compound; space group; system; theory; remark; result
SrCaZnSbAs; Cmc2₁, no. 36; -; r²SCAN+rVV10 and r²SCAN; signs depend on the cell's orientation; "piezoelectric stress coefficient e15 0.15 C m⁻²; piezoelectric stress coefficient e24 0.31 C m⁻²; piezoelectric stress coefficient e31 0.16 C m⁻²; piezoelectric stress coefficient e32 0.43 C m⁻²; piezoelectric stress coefficient e33 -0.51 C m⁻²"
KLaP2S6; P21/c; at 600 K; r²SCAN; -; "phonon thermal conductivity in the a direction inside one 100 nm grain 0.34 W m-1 K-1; b-axis lattice thermal conductivity of a single 100 nm grain 0.65 W m-1 K-1; intragranular κ_lat along the c axis (grain size 100 nm) 0.80 W m-1 K-1"
K₃Cr₁₁S₁₈; C2/m, no. 12; -; r²SCAN; -; "phonon cutoff frequency 399 cm^-1; highest long-wavelength LO phonon frequency ω_LO 395 cm^-1; average phonon wavenumber 237 cm^-1; Debye temp. (from avg. phonon frequency) 456 K; largest frequency gap in the phonon band structure 0 cm^-1; zero-point energy 44.2 meV/atom"
ZnGa2Se2S2; C2; at 600 K; r²SCAN; -; "κ_L,a 4.2 W m-1 K-1; κ_L,b 5.8 W m-1 K-1; c-axis lattice thermal conductivity 4.3 W m-1 K-1"
CaPdP₂O₇; Imma, no. 74; -; r²SCAN+SOC; The undoped crystal's own electrons and holes change the coefficient by 10 μV/K or more up to 10¹⁸ per cm³ at 600 K and up to 10¹⁹ at 900 K, and the second set's often at heavier doping and lower temperature too. Those values hang on the gap, and on giving electrons and holes the same relaxation time. r2SCAN usually makes a gap too narrow. HSE06 gives these bands a gap of 2.38 eV; "intrinsic Seebeck coefficient at 600 K with DOS scattering 730 μV/K; intrinsic Seebeck coefficient at 900 K with DOS scattering 539 μV/K"
Cu3VSe4; P-43m; -; HSE06+SOC; -; intrinsic charge-carrier density (n_i, 900 K) 1.2e+16 cm⁻³
YWN3; Pmc21; -; r²SCAN; -; "highest thickness-shear piezoelectric coupling K² 10.6 %; max. e31,f (clamped film) 1.56 C m⁻²; (e_31,f²/ε)_max 12.3 GPa"
α-SnSe; Pnma; -; r²SCAN; -; "temperature coefficient of the conduction band edge at 300 K (fixed lattice) -0.24 meV/K; conduction band edge shift due to zero-point motion in a fixed cell -26 meV; phonon-induced CBM shift at T = 300 K in a fixed cell -82 meV"
SeO2; P42/mbc; electrons; HSE06+SOC; -; "900 K Seebeck coefficient when doped to 1e+18 carriers per cubic centimeter -728 μV/K; 900 K Seebeck coefficient when doped to 1e+19 carriers per cubic centimeter -530 μV/K; 900 K Seebeck coefficient when doped to 1e+20 carriers per cubic centimeter -335 μV/K; 900 K Seebeck coefficient when doped to 1e+21 carriers per cubic centimeter -160 μV/K"
monoclinic CsSnCl₃; -; -; r²SCAN+rVV10; -; c_v at 298 K 0.337 J/(g K)
YPdSn; P6̄2m, no. 189; -; r²SCAN; -; "ħω_p,a 2.5 eV; plasma frequency ω_p along c 3.8 eV"
Ni2PdF6; P42/mnm; -; r²SCAN+U; -; "mean onsite force constant of the nickel atoms 223 N/m; mean onsite force constant of the palladium atoms 244 N/m; mean onsite force constant of the fluorine atoms 122 N/m"